Computed values

MgCoIrSn [F-43m], +3% biaxial strain in the (110) plane / GGA-PBEsol / orbital moment m_orb of the most strongly magnetic element 0.013 μ_B / strain energy E_s 21.22 meV atom⁻¹ / average of the two in-plane principal stresses (tension taken as positive) 7.322 GPa
γ-manganese sulfide / GGA-PBEsol (remark: not the ground state) / orbital moment m_orb of the most strongly magnetic element 0.003 μ_B
Ta2MnFeIr2Al2 [P-4m2] / LDA / orbital moment m_orb of the most strongly magnetic element -0.001 μ_B / ν_H 0.317 / longitudinal wave velocity of the polycrystalline aggregate 5.408 km/s / transverse wave speed c_T in a polycrystalline solid 2.800 km/s / Debye temperature derived from elastic moduli 391.2 K
In3Pt2Co [P-3m1, #164] / r²SCAN (remark: doubtful) / orbital moment m_orb of the most strongly magnetic element 0.062 μ_B
CoIrHfSc [F-43m, #216], +2% equibiaxial strain in (110), other strain components zero / GGA-PBEsol / orbital moment m_orb of the most strongly magnetic element 0.050 μ_B / strain energy E_s 14.22 meV atom⁻¹ / average of the two in-plane principal stresses (tension taken as positive) 7.083 GPa
CoMn [Pm-3m, #221], +1.5% strain applied along the [001] axis / LDA / orbital moment m_orb of the most strongly magnetic element 0.029 μ_B / strain energy E_s 1.550 meV atom⁻¹ / uniaxial tensile stress (negative in compression) 3.114 GPa
Rh3Co [Pm-3m], -1.5% uniaxial strain along [110] / GGA-PBEsol / orbital moment m_orb of the most strongly magnetic element 0.083 μ_B / strain energy E_s 3.901 meV atom⁻¹ / uniaxial tensile stress (negative in compression) -6.187 GPa
CoAg2Cu2 [I4/mmm] / LDA / orbital moment m_orb of the most strongly magnetic element 0.108 μ_B / ν_H 0.370 / longitudinal wave velocity of the polycrystalline aggregate 4.769 km/s / transverse wave speed c_T in a polycrystalline solid 2.169 km/s / Debye temperature derived from elastic moduli 311.1 K
Ni4PtCo2Mn [P4/mmm, #123] / LDA / orbital moment m_orb of the most strongly magnetic element 0.021 μ_B / ν_H 0.287 / longitudinal wave velocity of the polycrystalline aggregate 5.758 km/s / transverse wave speed c_T in a polycrystalline solid 3.144 km/s / Debye temperature derived from elastic moduli 472.3 K
Mn3Sn [Fm-3m] / rVV10 (remark: not the ground state; doubtful) / orbital moment m_orb of the most strongly magnetic element 0.023 μ_B
FeCo2Ni [I-4m2], +0.8% biaxial strain in the (001) plane / LDA / orbital moment m_orb of the most strongly magnetic element 0.054 μ_B / strain energy E_s 0.961 meV atom⁻¹ / average of the two in-plane principal stresses (tension taken as positive) 2.093 GPa
Fe2CrCSn [P4/mmm, #123], under biaxial strain of +1% in the (001) plane / r²SCAN (remark: doubtful) / orbital moment m_orb of the most strongly magnetic element 0.048 μ_B / strain energy E_s 3.008 meV atom⁻¹ / average of the two in-plane principal stresses (tension taken as positive) 3.365 GPa
D03 Fe3Ge, +0.5% strain applied along the [111] axis / GGA-PBEsol / orbital moment m_orb of the most strongly magnetic element 0.031 μ_B / strain energy E_s 0.309 meV atom⁻¹ / uniaxial tensile stress (negative in compression) 1.729 GPa
Fe2Co [P-3m1], +2.4% biaxial strain in the (0001) plane, other dimensions held / GGA-PBEsol / orbital moment m_orb of the most strongly magnetic element 0.058 μ_B / strain energy E_s 18.50 meV atom⁻¹ / average of the two in-plane principal stresses (tension taken as positive) 11.02 GPa
ZnFe3 [R-3m, #166] / GGA-PBEsol / orbital moment m_orb of the most strongly magnetic element 0.033 μ_B
CrCo7 [P-6m2] / LDA (remark: doubtful) / orbital moment m_orb of the most strongly magnetic element -0.002 μ_B / ν_H 0.270 / longitudinal wave velocity of the polycrystalline aggregate 6.915 km/s / transverse wave speed c_T in a polycrystalline solid 3.881 km/s / Debye temperature derived from elastic moduli 598.6 K
AgPd2Fe [P4/mmm, #123] / N12 / orbital moment m_orb of the most strongly magnetic element 0.075 μ_B
Fe2CoMn [P4/mmm, #123], -0.75% strain applied along the [001] axis / GGA-PBEsol / orbital moment m_orb of the most strongly magnetic element 0.048 μ_B / strain energy E_s 0.301 meV atom⁻¹ / uniaxial tensile stress (negative in compression) -1.158 GPa
FeMn2As [F-43m, #216] / LDA / orbital moment m_orb of the most strongly magnetic element 0.017 μ_B
AlB2-type CrB2 [P6/mmm], +3% biaxial strain in the (0001) plane, other dimensions held / LDA / orbital moment m_orb of the most strongly magnetic element -0.015 μ_B / strain energy E_s 31.13 meV atom⁻¹ / average of the two in-plane principal stresses (tension taken as positive) 22.33 GPa
Ir2FeCr [Pmmm, #47], under biaxial strain of +2% in the (001) plane / r²SCAN (remark: doubtful) / orbital moment m_orb of the most strongly magnetic element 0.083 μ_B / strain energy E_s 24.04 meV atom⁻¹ / average of the two in-plane principal stresses (tension taken as positive) 10.39 GPa
MnCaAsH [P4/nmm, #129] / GGA-PBEsol / orbital moment m_orb of the most strongly magnetic element 0.029 μ_B / ν_H 0.220 / longitudinal wave velocity of the polycrystalline aggregate 5.376 km/s / transverse wave speed c_T in a polycrystalline solid 3.220 km/s / Debye temperature derived from elastic moduli 433.9 K
Fe2Sb3 [R-3c, #167], under biaxial strain of -0.75% in the (0001) plane / r2SCAN+rVV10 (remark: doubtful) / orbital moment m_orb of the most strongly magnetic element 0.098 μ_B / strain energy E_s 0.720 meV atom⁻¹ / average of the two in-plane principal stresses (tension taken as positive) -0.803 GPa
Ru2MnTi [P4/mmm, #123] / GGA-PBEsol / orbital moment m_orb of the most strongly magnetic element 0.038 μ_B
CuNi2 [P-3m1, #164] / LDA / orbital moment m_orb of the most strongly magnetic element 0.037 μ_B
Ni7Sn [P-6m2] / r²SCAN (remark: doubtful) / orbital moment m_orb of the most strongly magnetic element 0.043 μ_B
Au3Cr [Pm-3m, #221], under biaxial strain of +2% in the (001) plane / GGA-PBEsol / orbital moment m_orb of the most strongly magnetic element -0.035 μ_B / average of the two in-plane principal stresses (tension taken as positive) 1.814 GPa
PdCo [Pmma, #51], +3% equibiaxial strain in (001), other strain components zero / GGA-PBEsol / orbital moment m_orb of the most strongly magnetic element 0.108 μ_B / strain energy E_s 31.75 meV atom⁻¹ / average of the two in-plane principal stresses (tension taken as positive) 12.32 GPa
Mn3Ge [Pm-3m], +3% uniaxial strain along [001], other dimensions held / WC / orbital moment m_orb of the most strongly magnetic element 0.021 μ_B / strain energy E_s 7.794 meV atom⁻¹ / uniaxial tensile stress (negative in compression) 6.787 GPa